DFT results

Within r²SCAN, As2 Ga6 P1 Sb3 (P3m1, no. 156) is found to have a unit cell dimension a of 4.154 angstrom and a length of lattice vector c of 20.35 angstrom.

Within HSE, In7AlP4As4 (Cmm2) is found to have a theoretical max. energy gap near E_F of 1.114 eV and a theoretical E_LUMO − E_HOMO of 1.114 eV.

Within r²SCAN, the (11-20) face of C4 Cr1 Nb2 Zr1 (R3m, no. 160) (t_film = 6.3 Å) (remark: doubtful) is found to have an electronic density of states near the Fermi level (within about 0.2 eV) of 0.333 states/eV per atom, a spin polarization near the Fermi level of -20.81 % and a maximum site-projected spin moment of 2.092 μB.

Within HSE, the (110) face of Co2 Ge1 Ru1 Si2 (P4mm, no. 99) (t_film = 6.1 Å) is found to have a magnetic moment per atom of 0.34 μ_B/atom.

Within r2SCAN+rVV10, a neutral vacancy on the Fe sublattice (V_Fe) in Fe1 Rb1 Se2 (C2/c, no. 15) (32-atom cell, μ_i = μ_i(pure element)) (remark: doubtful: it includes the strain energy of another functional's geometry) is found to have a ΔE_f of 3.32 eV.

Within HSE, Ru substituting for Si in HfSiO4 (I41/amd) (1 in 8) is found to have a unit cell dimension a of 6.604 angstrom, a length of lattice vector c of 6.051 angstrom, an average bond length at the dopant site (4 nearest neighbors) of 1.839 angstrom and a relative change in mean atomic volume of 1.938 %.

Se replacing Zn (Se_Zn) in stannite copper zinc germanium sulfide (on 1 of 4 sublattice sites) was studied in GGA-PBEsol, where its theoretical max. energy gap near E_F equals 0.386 eV and its theoretical E_LUMO − E_HOMO equals 0.386 eV. Experiment gives undoped Cu2ZnGeS4 (stannite, I-42m) a band gap of 2.25 eV (300 K, direct).

Within HSE, a film with its surfaces parallel to the (100) planes of Pt5 Sc2 Zn1 (slab thickness of about 8 Å, indexed in the ordered cell, Pt atoms nearest the surface replaced with Pd) is found to have a vacuum work function of 3.86 eV.